DFT results

Formula & Case & Method & Remark & Result \\
\hline
gas-phase reaction Mo(acac)3 → Mo(acac)2(CH3) + CH3C(O)CHCO & acac: acetylacetonate & ωB97M(2)//PBE0-D3(BJ) & the same calculation in ωB97M-V missed its lab check on main-group barriers; the saddle lies below the separated products; a bond opens before this saddle, over an unknown barrier & ΔH‡(298 K), single step 265.5 kJ/mol \\
3C-SiC (space group F-43m) with 1.56% of the C atoms replaced by Sn (7.6×10²⁰ cm⁻³) & regularly spaced neutral dopants, constrained to the pristine r2SCAN cell, no SO coupling & HSE06 on r²SCAN geometries & not checked against measurements & calculated mean energy of the lowest Sn p level in the gap (above the valence band edge) 0.540 eV; calculated bottom of the lowest Sn p level in the gap (above the valence band edge) 0.52 eV; calculated top of the lowest Sn p level in the gap (above the valence band edge) 0.55 eV; filling of the lowest Sn p level in the gap 100 %; share on Sn of the lowest Sn p level in the gap 37 % \\
amorphous Al$_{2}$O$_{3}$ layer between (110)-oriented tungsten electrodes with an additional 6.2 oxygen atoms per square nanometre & O atom (bonded to 4 Al at 1.78 to 1.95 Å; 3.3 Å into the amorphous Al2O3 from the electrode's outer plane) in a stack & LAK ΔSCF on r²SCAN geometries & atoms' shifts narrowly missed their lab check; one small model of the interface; the stack has a lower, rebuilt form; the oxide's binding energies are probably too high & oxygen 1s photoelectron binding energy E$_{b}$ below the Fermi level, calibrated to one experimental reference line 532.45 eV \\
adsorbate-free Al (111) facet & Ga atom (in C2H6Ga; bonded to 2 C, and to 2 Al of the surface) of reacted GaMe3 (split into C2H6Ga (on Al) and CH3 (on Al)), surface coverage 0.91 nm⁻² & RPBE ΔSCF on r²SCAN+rVV10 geometries & not checked against measurements; other products may be lower & core-level Ga 2p3/2 binding-energy shift (relative to Ga bonded to 3 C in gaseous GaMe3, after adding the adsorbate-free surface's work function) -2.86 eV \\
InGaZnO$_{4}$ in the amorphous phase & H atom (neighbours In at 1.86 Å (which has 5 O), In at 1.88 Å (5 O), In at 2.35 Å (5 O); nearest O at 2.42 and 2.45 Å) at an O vacancy holding one H (charge -1; as H on metal; the missing O was bonded to 3 In; nearest metals In at 1.9 Å, In at 2.0 Å, In at 2.2 Å, Zn at 3.0 Å and In at 3.1 Å) & HSE06 on r²SCAN geometries & such values missed their lab check, which had only other elements; a learned potential made the glass; it may ionize in a larger cell; metals trap two of the electrons, and in HSE06 such forms are almost never as stable as charge +1 & NQCC C_Q for ²H 0.062 MHz; EFG asymmetry parameter η 0.40 \\
wurtzite GaN with Mg on 8.33% of the cation sites and Hf on 8.33% of the cation sites & (0001) film at -2% biaxial strain, one quasi-random Ga40Mg4Hf4N48 cell, single domain & r2SCAN meta-GGA & the same calculation in r2SCAN+rVV10 missed its lab check & out-of-plane d$_{33}$,f of a substrate-clamped film 2.24 pm/V \\
the reaction TiCpCl3* + Al(CH3)2* → TiCpCl2* + Al(CH3)2Cl* on Al-terminated γ-TiAl(110) & - & harmonic transition-state theory on RPBE//rev-vdW-DF2 & may include the slab's own magnetism; only an estimate, as no saddle converged & log10 of the forward rate constant in site⁻¹ s⁻¹ at 200 °C and unit coverages 7.3; log10 of the forward rate constant in site⁻¹ s⁻¹ at 300 °C and unit coverages 7.9; log10 of the forward rate constant in site⁻¹ s⁻¹ at 400 °C and unit coverages 8.3; log10 of the reverse reaction rate per site in s⁻¹ at unit coverages and 300 °C 4.0 \\
amorphous Al$_{2}$O$_{3}$ with 7.2 OH/nm² & trimethylindium adsorbed, cell footprint 1.11 nm² & rev-vdW-DF2//r²SCAN+rVV10 & not checked against measurements; includes a surface proton's move; one patch of a glass that a learned potential made; the slab has a lower form & molecular adsorption energy, E(surface + molecule) − E(surface) − E(molecule) -1.04 eV \\